Simulation summary

| compound | space group | system | method | remark | result |
|---|---|---|---|---|---|
| gas-phase dissociative ionization e⁻ + GaMe2Br → GaMeBr⁺ + CH3 + 2 e⁻ | - | - | CCSD(T)//ωB97X-D3(BJ) | not checked against measurements | thermochemical threshold energy at 0 K 10.08 eV |
| diamond cubic Si | Fd-3m, cubic | Fe_Si defect, overall spin moment 4 μB when the defect charge is 0, 5 μB when it is -1 | DD-r2SCAN | the spin is unsure; such values missed their lab check | emission width at 0 K (electron capture at charge 0) 0.10 eV; emission width at 0 K (hole capture at charge -1) 0.09 eV |
| gas-phase negative ion formation via e⁻ + SnH₂ → SnH⁻ + H | - | - | PBE0-D3(BJ)//ωB97X-D3(BJ) | not checked against measurements | thermochemical threshold energy at 0 K 1.28 eV |
| reaction Mo((CH3)3CN)2(N(CH3)2)* → Mo((CH3)3CN)(N(CH3)2)* + (CH3)3CN* on Mo(110) | - | - | harmonic transition-state theory on rev-vdW-DF2 | this method missed its lab check on barriers; the saddle has no imaginary mode on a rigid slab | log10 of the forward rate constant in s⁻¹ (200 °C) 8.3; log10 of the forward rate constant in s⁻¹ (300 °C) 9.0; log10 of the forward rate constant in s⁻¹ (400 °C) 9.6; log10 of the backward rate constant in s⁻¹ (300 °C, per site at unit coverages) -0.8 |
| the reaction AlF2* → AlF* + F* on Al/Co-terminated CoAl(110) | - | - | rev-vdW-DF2 | this method puts whole depositions too far uphill | reaction energy (each species adsorbed separately) 0.54 eV |
| Ge DB backed by three Ge atoms near the Ge(001)/Al₂O₃ interface | - | 0.7 Å into the Ge from interface 1, the upper (001) face of Ge against Al2O3, total charge 0, reaction: Ge-H → bare Ge + H in a nearby bond | DFT (r2SCAN) | one path at one site in one model; the bonds that change differ from those named; may include a change elsewhere in the stack; more than one step, with one saddle converged; not checked against measurements | forward barrier 1.17 eV; reverse barrier 0.33 eV |
| the gas-phase reaction AlCl2(Me-amd) → AlCl(Me-amd) + Cl | - | Me-amd: N,N'-dimethylacetamidinato | PBE0-D3(BJ) | - | Al-Cl distance to the leaving ligand in the reactant 2.108 Å; total Wiberg-Mayer bond order to the leaving ligand 0.89; relaxed force constant of the bond that breaks 237 N/m; Bader charge on the leaving ligand in the reactant -0.84 e; electronic dissociation energy to unrelaxed fragments 516 kJ/mol |
| unsupported (100) nanosheet comprising 6 cationic layers of antipolar Pbca-HfO₂ | - | H₂O adsorbed on both surfaces at 3 per 26 Å² each, indexed to lattice parameters 10.0, 5.2 and 5.0 Å | one-shot HSE06 on r2SCAN+rVV10 orbitals and geometries | this method missed its lab check; some molecules are loosely bound and turn easily; sensitive to the arrangement of H; the k-mesh can miss a band edge | ionisation energy (from the bulk band edge, mean of both faces) 8.66 eV |